[r2SCAN+U] Ir8Ni7ZnLa16O48 (space group P-1) (remark: the magnetic order is undecided): net magnetic moment = 0.1 μB per atom
[r2SCAN+rVV10] YCoO3 (yttrium cobaltite) (space group Pnma): shear modulus = 109 GPa, Young's modulus = 282 GPa
[DD-RSH-CAM, as a correction to r2SCAN] Zn2SiS4 (112) (space group I-4) (remark: about 1.1 eV less on a face of like energy): ionisation energy by DD-RSH-CAM at the most stable face = 7.90 eV, electron affinity by DD-RSH-CAM = 3.44 eV
[Boltzmann equation in r2SCAN+rVV10] ordered CdTe0.5S0.5 (space group I-42d), temperature: 300: mean lattice thermal conductivity at 300 K by the Boltzmann equation in r2SCAN = 3.78 W/(m K), lattice thermal conductivity in its worst direction at 300 K by the Boltzmann equation in r2SCAN = 3.77 W/(m K), ratio of the best direction's lattice thermal conductivity to the worst's at 300 K by the Boltzmann equation in r2SCAN = 1.01, mean width of the phonons, as a share of their frequency, at 300 K by the Boltzmann equation in r2SCAN = 1.90 %, share of the lattice thermal conductivity that is tunnelling between modes at 300 K by the Boltzmann equation in r2SCAN = 2.49 %